First-principles data

Compound & Symmetry & System & Method & Electronic contribution to the relative permittivity at the independent-particle level & lab value \\
\hline
monoclinic MgCdI4 & Cm & gap: HSE06, wavelength: 589, thickness: 500 & r2SCAN+rVV10 with independent particles and HSE06's gap & 3.92 & - \\
orthorhombic BeCO3 (beryllium carbonate) & Ama2 & gap: HSE06, wavelength: 589, thickness: 500 & r2SCAN with independent particles and HSE06's gap & 2.40 & - \\
triclinic LiH2PO4·H2O & P1 & gap: HSE06, wavelength: 589, thickness: 500 & r2SCAN+D4 with independent particles and HSE06's gap & 2.30 & - \\
Cs2RbK(O2)2 & C2 & gap: HSE06, wavelength: 589, thickness: 500 & r2SCAN with independent particles and HSE06's gap & 2.80 & - \\
Ca2CdSnS4 & Pmm2 & gap: HSE06, wavelength: 589, thickness: 500 & r2SCAN with independent particles and HSE06's gap & 8.35 & - \\
CaHfPt2Sb2 & P-4m2 & gap: HSE06, wavelength: 589, thickness: 500 & r2SCAN with independent particles and HSE06's gap & 15.44 & - \\
hexagonal BiTeCl (bismuth tellurochloride) & P63mc & gap: HSE06, wavelength: 589, thickness: 500 & r2SCAN+D4 with independent particles and HSE06's gap & 8.74 & - \\
spinel magnesium manganite & I41/amd & gap: HSE06, wavelength: 589, thickness: 500 & r2SCAN+U with independent particles and HSE06's gap & 4.05 & - \\
monoclinic PmLuO3 & Cm & gap: HSE06, wavelength: 589, thickness: 500 & PBE with independent particles and HSE06's gap & 4.19 & - \\
2H-tungsten disulfide & - & gap: HSE06, wavelength: 589, thickness: 500 & r2SCAN+D4 with independent particles and HSE06's gap & 10.78 & WS2 (3R, R3m): electronic permittivity = 6.8 (along c, 77 K, derived from reflectance at 0.83 um, liquid-nitrogen temperature) \\
orthorhombic Ca2CdAsP & Cmc21 & gap: HSE06, wavelength: 589, thickness: 500 & r2SCAN with independent particles and HSE06's gap & 8.72 & - \\
tetragonal Rb2PtI2Br4 & I4/mmm & gap: HSE06, wavelength: 589, thickness: 500 & r2SCAN+rVV10 with independent particles and HSE06's gap & 4.98 & - \\
CsVCl6 & R-3m & gap: HSE06, wavelength: 577, thickness: 500 & r2SCAN+rVV10 with independent particles and HSE06's gap & 5.26 & - \\
monoclinic NaAgHgO2 & Cc & gap: HSE06, wavelength: 589, thickness: 500 & r2SCAN+rVV10 with independent particles and HSE06's gap & 5.82 & - \\
cubic NaRhO2 & Fd-3m & gap: G0W0, wavelength: 589, thickness: 500 & r2SCAN with independent particles and G0W0's gap & 5.48 & - \\